Computed values

Within CCSD(T)//ωB97X-D3(BJ), the gas-phase dissociative electron attachment e⁻ + ReCl5 → ReCl4⁻ + Cl (remark: not checked against measurements; a large triples correction) is found to have an E_th (thermochemical, 0 K) of -1.06 eV. Within r2SCAN-D4//ωB97X-D3(BJ), the gas-phase dissociative ionization e⁻ + MoO2H(iPr-amd) → MoO2(iPr-amd) + H⁺ + 2 e⁻ (iPr-amd: N,N'-diisopropylacetamidinato) (remark: not checked against measurements) is found to have an E_th (thermochemical, 0 K) of 16.07 eV. Within ωB97M-V//ωB97X-D3(BJ), the gas-phase dissociative electron attachment e⁻ + PtCl2(tmeda) → PtCl2⁻ + tmeda (tmeda: tetramethylethylenediamine) (remark: not checked against measurements) is found to have an E_th (thermochemical, 0 K) of -0.20 eV. the gas-phase dissociative electron attachment e⁻ + Ta(CH2SiMe3)Cl4 → TaCl4 + CH2SiMe3⁻ was studied in B2GP-PLYP-D3(BJ)//ωB97X-D3(BJ) (remark: not checked against measurements), where its E_th (thermochemical, 0 K) equals 1.98 eV. Within ωB97M-V//ωB97X-D3(BJ), the gas-phase dissociative ionization e⁻ + LaCl2(NEt2) → LaCl(NEt2) + Cl⁺ + 2 e⁻ (remark: not checked against measurements) is found to have an E_th (thermochemical, 0 K) of 18.42 eV. Within PBE0-D3(BJ)//ωB97X-D3(BJ), the gas-phase ion-pair formation e⁻ + Sc(NH2)(OiPr)2 → Sc(OiPr)2⁺ + NH2⁻ + e⁻ (remark: not checked against measurements) is found to have an E_th (thermochemical, 0 K) of 9.07 eV. the gas-phase dissociative ionization e⁻ + RhCp(CO)(thf) → RhCp(thf) + CO⁺ + 2 e⁻ (thf: tetrahydrofuran) was studied in r2SCAN-D4//ωB97X-D3(BJ) (remark: not checked against measurements), where its E_th (thermochemical, 0 K) equals 16.33 eV. Within B2GP-PLYP-D3(BJ)//ωB97X-D3(BJ), the gas-phase dissociative ionization e⁻ + S(OtBu)2 → S(OtBu) + OtBu⁺ (rearranged) + 2 e⁻ (remark: not checked against measurements) is found to have an E_th (thermochemical, 0 K) of 8.55 eV. the electron-induced cleavage of a free Y(NCO)3 molecule into neutral Y(NCO)2, the NCO⁺ fragment ion and 2 outgoing electrons was studied in ωB97M-V//ωB97X-D3(BJ) (remark: not checked against measurements), where its E_th (thermochemical, 0 K) equals 16.99 eV. the gas-phase ion-pair formation e⁻ + Y(tBu)Cl2 → YCl2⁻ + tBu⁺ + e⁻ was studied in CCSD(T)//ωB97X-D3(BJ) (remark: not checked against measurements), where its E_th (thermochemical, 0 K) equals 7.76 eV. the gas-phase dissociative ionization e⁻ + CoH(iPr-amd) → Co(iPr-amd) + H⁺ + 2 e⁻ (iPr-amd: N,N'-diisopropylacetamidinato) was studied in ωB97M-V//ωB97X-D3(BJ) (remark: not checked against measurements), where its E_th (thermochemical, 0 K) equals 16.55 eV. the gas-phase dissociative ionization e⁻ + GaMe2(nBu) → GaMe(nBu) + CH3⁺ + 2 e⁻ was studied in CCSD(T)//ωB97X-D3(BJ) (remark: not checked against measurements), where its E_th (thermochemical, 0 K) equals 13.07 eV. Within CCSD(T)//ωB97X-D3(BJ), the gas-phase dissociative ionization e⁻ + ZnCl2(OMe2) → ZnCl(OMe2)⁺ + Cl + 2 e⁻ (remark: not checked against measurements) is found to have an E_th (thermochemical, 0 K) of 10.91 eV. Within ωB97M-V//ωB97X-D3(BJ), the gas-phase dissociative ionization e⁻ + CrCp(CO)2(NO) → CrCp(CO)2 + NO⁺ + 2 e⁻ (remark: not checked against measurements; far from the other functionals; the double hybrid and the other functionals disagree) is found to have an E_th (thermochemical, 0 K) of 11.45 eV. the gas-phase dissociative electron attachment e⁻ + SnMe3Et → SnMe2Et + CH3⁻ was studied in CCSD(T)//ωB97X-D3(BJ) (remark: not checked against measurements), where its E_th (thermochemical, 0 K) equals 2.95 eV. the gas-phase dissociative electron attachment e⁻ + W(CO)5(PMe3) → W(CO)4(PMe3)⁻ + CO was studied in r2SCAN-D4//ωB97X-D3(BJ) (remark: not checked against measurements), where its E_th (thermochemical, 0 K) equals 0.38 eV.